Calculated properties

C$_{10}$H$_{12}$Br$_4$O [P2$_1$, monoclinic] by r²SCAN+rVV10 -> field gradient Vzz (O) 16.3 ×10²¹ V/m², field gradient's asymmetry (O) 0.98, quadrupole coupling size (O) 10.1 MHz, highest NQR line (O) 2.68 MHz
ScGeTe$_4$ [Cmc2$_1$, orthorhombic] by r²SCAN+rVV10 -> field gradient Vzz (Sc) -0.89 ×10²¹ V/m², field gradient's asymmetry (Sc) 0.08, quadrupole coupling size (Sc) 4.72 MHz, highest NQR line (Sc) 1.01 MHz, field gradient Vzz (Ge) -5.66 ×10²¹ V/m², field gradient's asymmetry (Ge) 0.08
Zn4Si2O7(OH)2·H2O [Imm2] by r²SCAN -> field gradient Vzz (Zn) -2.27 ×10²¹ V/m², field gradient's asymmetry (Zn) 0.47, quadrupole coupling size (Zn) 6.70 MHz, highest NQR line (Zn) 1.93 MHz, field gradient Vzz (Si) 1.37 ×10²¹ V/m², field gradient's asymmetry (Si) 0.01
Ba$_2$AgPuS$_5$ [Cmc2$_1$, orthorhombic] by r²SCAN+rVV10 -> field gradient Vzz (Ag) 4.49 ×10²¹ V/m², field gradient's asymmetry (Ag) 0.30